orthorhombic Sc4Sb3Se (space group Pmm2, no. 25) was studied in PET-OMat-S (machine-learned potential), where its shear modulus (Hill average) equals 37.38 GPa, its Young's modulus (Hill average) equals 93.68 GPa, its Poisson's ratio (Hill average) equals 0.253, its longitudinal speed of sound in a polycrystal equals 4.667 km/s, its transverse speed of sound in a polycrystal equals 2.684 km/s and its elastic Debye temperature equals 303.6 K.

orthorhombic B3N2As (space group Fmm2, no. 42) was studied in r2SCAN+D3(BJ), where its density equals 3.104 g/cm³, its mean distance to the nearest neighbour equals 1.521 Å, its lattice constant a equals 2.738 Å, its lattice constant b equals 7.164 Å, its lattice constant c equals 14.77 Å and its mean distance from the As site to its 3 nearest neighbours equals 1.874 Å.

Within HSEsol, orthorhombic Ca3GdNP2 (space group Immm, no. 71) is found to have a magnetic moment of 1.0 μB per atom.

Within SCAN+rVV10, tetragonal HfCo2Ga (space group P4/mmm, no. 123) is found to have a density of states within about 0.4 eV of the Fermi level of 0.685 states/eV per atom.

HgF (space group Fm-3m) was studied in LDA (remark: doubtful: it includes the strain energy of another functional's geometry), where its energy relative to the I4/mmm structure equals 399.4 meV/atom.

Within revTPSS, monoclinic Al2TaNbO8 (space group Cm, no. 8) (remark: doubtful: it includes the strain energy of another functional's geometry) is found to have a formation energy of -2.9 eV per atom.

Within PBEsol, CrAg5 (space group C2/m) is found to have a volume of 16 Å³ per atom.

TaMo2Si3C6 (space group P3m1) was studied in HSE06, where its density of states within about 0.4 eV of the Fermi level equals 0.204 states/eV per atom.